## rhombohedral germanium telluride (GeTe) (space group R3m, rhombohedral), polar rhombohedral structure, [10-1-1] uniaxial tension, remaining stresses fully relaxed
HSE06 on r2SCAN geometries results
remark: on a coarse k-mesh that may miss the band edges
band gap at the r2SCAN maximum stress: 0.62 eV

## gaseous MnMe(CO)2, name: dicarbonyl(methyl)manganese
binary-encounter-Bethe (BEB) theory on G0W0 levels//ωB97X-D3(BJ) results
remark: not checked against measurements
maximum total ionisation cross section by electron impact: 13.8 Å²
electron impact energy at maximum σ_ion: 85 eV

## bare monoclinic ZrO2(-111) substrate, ordered monolayer of the carboxylic acid C13H10O2 (R-COOH → RCOO* + H*, R = biphenyl-4-yl, H* on a surface anion)
optB88-vdW on rev-vdW-DF2 geometries results
remark: not checked against measurements; a small difference, which magnifies errors
incremental reaction energy per added molecule (2.25 → 4.51 nm⁻², negative if exothermic): -2.7 eV

## amorphous In-Ga-Zn oxide (In:Ga:Zn = 2:1:1), O atom (bonded to 1 In, 1 Ga and 1 Zn at 1.81 to 2.10 Å), defect-free, quenched sample 8
HSE06 on r2SCAN geometries results
remark: such values missed their lab check; a learned potential made the glass
NQCC C_Q for ¹⁷O: 5.42 MHz